Computed values

| Formula | System | Theory | Remark | Fermi level position above the GaAs VBM where the stable charge state changes between 0 and -2 [eV] | E_c − E(0/-2), GaAs [eV] | 0/-2 CTL referenced to the VBM of amorphous HfO2 [eV] | (0/-2) charge transition level below the CBM of amorphous HfO2 [eV] |
|---|---|---|---|---|---|---|---|
| Ga_As near the HfO2/GaAs(110) interface | 3.1 Å into the GaAs from interface 1, the upper (110) face of GaAs against HfO2, site bonded to 4 Ga | HSE06 hybrid DFT | one site in one model; this method missed its lab check | 0.72 | 0.53 | 4.17 | 1.38 |